DFT results

When Be3Pt on amorphous ZrO2 is calculated with r2SCAN meta-GGA (remark: a learned potential made the glass; this method failed a lab check: effective work function on HfO₂), the effective work function is 3.81 eV. When IrTc/a-Al2O3 is calculated with r2SCAN meta-GGA (remark: a learned potential made the glass; this method failed a lab check: effective work function on HfO₂), the effective work function is 4.56 eV. We ran r2SCAN meta-GGA on HfV on amorphous ZrO2 (remark: a learned potential made the glass; this method failed a lab check: effective work function on HfO₂) and found that its effective work function is 3.73 eV. When Au on amorphous HfO2 is calculated with r2SCAN meta-GGA (remark: a learned potential made the glass; this method failed a lab check: effective work function on HfO₂), the effective work function is 4.92 eV.